{"formula": "MgBeAsH", "sg": "#156", "case": "on the lattice of MgBePH", "xc": "DFT (r2SCAN)", "remark": "without LO-TO splitting", "highest zone-center phonon frequency [cm-1]": 1607}